First-principles data

Q: What does r²SCAN+rVV10 give for the reaction H2(g) → H* + H* (dissociative adsorption) at the two atoms of one dimer (bare As and bare As) on clean AlAs(001) with the c(4×4)β reconstruction (central dimer of the block, 1.28 nm² surface cell)?
A: The H-As distance at the transition state (a bond that the reaction forms, shorter of two) is 1.62 Å, the H-As distance at the transition state (a bond that the reaction forms, longer of two) is 1.77 Å, the H-H distance at the transition state (a bond that the reaction breaks) is 1.37 Å and the lower bound on the transition state's imaginary frequency is 1197 cm-1.

Task: estimate the r²SCAN with HSE06 band edges result for Gd_Al in luzonite AlGa3As4 (atomically ordered alloy, each species in equilibrium with its pure elemental phase) (remark: the guest's 4f shell is frozen; not checked against measurements).
Answer: formation energy with Fermi level in mid gap 0.10 eV and most stable charge with Fermi level in mid gap 0.00 e

Q: What does r²SCAN molecular dynamics give for the recoil ejection of Cl from the surface of OH-terminated a-InGaZnO4, reconstructed, then dosed with HCl at 1.7 nm⁻² (single trajectory, topmost Cl bonded to 1 surface Ga atom and given 5.369 eV of kinetic energy along the outward normal, 1.16 nm² supercell, T = 0 K) (remark: a learned potential made the glass)?
A: The kinetic energy of the Cl along the normal (at 10.3 fs) is 4.57 eV, the kinetic energy of the Cl along the normal (at 20.8 fs) is 3.44 eV, the kinetic energy of the Cl along the normal (at 32.8 fs) is 2.47 eV, the kinetic energy of the Cl along the normal (at 47.8 fs) is 1.68 eV, the kinetic energy of the Cl along the normal (at 65.8 fs) is 1.20 eV and the kinetic energy of the Cl along the normal (at 86.8 fs) is 0.92 eV.

Task: estimate the rev-vdW-DF2 result for Al(CH3)Cl adsorbed on Al/Rh-terminated RhAl(110) precovered with 5.9 Al(CH3) per nm² (1.01 nm² cell).
Answer: shortest bond from adsorbate Al to surface Rh 2.54 Å, shortest bond from adsorbate Al to surface Al 2.96 Å, Al-C bond length within the adsorbate 1.99 Å, C-H bond length within the adsorbate 1.10 Å and Al-Cl bond length within the adsorbate 2.26 Å

Q: What does HSE06 (relaxed in HSE06) + transition-state theory with r²SCAN prefactors give for H at an interstitial site in amorphous Ga-Zn oxide (Ga:Zn = 1:1 at. ratio) (162-atom cell, configuration 1) (remark: a learned potential made the glass; the activation energy is too high, to judge by measurements)?
A: The log10 of the diffusivity's Arrhenius prefactor in cm²/s (charge +1, 100 to 400 °C) is -0.8.

Task: estimate the r²SCAN+rVV10//rev-vdW-DF2 result for Si2Cl6* → 2 SiCl3* over I-covered, Si-terminated TaSi2(10-12) at an I density of 5.2 nm⁻² (1.53 nm² surface supercell) (remark: the same calculation in rev-vdW-DF2 missed its lab check on clean surfaces' barriers; only an estimate, as no saddle converged).
Answer: activation barrier from the adsorbed reactant 2.58 eV and energy of the transition state relative to the gas-phase reactant 1.98 eV

Q: What does rev-vdW-DF2 give for the band of the antisymmetric Si-N stretch of NH bonded to two Si (mixed with the Si-O stretch of OH bonded to Si; bend of OH bonded to Si; 11 modes per cell) on β-Si3N4(0001) with 6.0 OH/nm² and 6.0 NH/nm² (1.5 nm² supercell) (remark: not checked against measurements)?
A: The infrared intensity (per cell, field normal to the surface) is 63 km/mol.

Task: estimate the PBE0-D3(BJ)/SMD//B3LYP-D4 result for aqueous Ge-O scission with HF as the etching species (Ge(OH)-OGeOH cluster for GeO) (associative pathway, 3 additional explicit waters, etchant concentration 1 mol/L) (remark: this method missed its lab check; rough, as its top isn't a saddle).
Answer: Gibbs energy barrier at 25 °C (largest rise from the reactants or any minimum reached first) 27.5 kJ/mol and log10 of the Eyring rate per bond in s⁻¹ (25 °C, 1 mol/L of etchant) 8.0